DFT results

Si-on-Ga substitution near the Si₃N₄/polar GaN interfaces, distance from interface 1 5.9 Å, within GaN, (0001) Ga-face in contact with Si₃N₄ by TASK (remark: one site in one model; shallow levels aren't counted) -> stable charge across the gap of GaN 1 e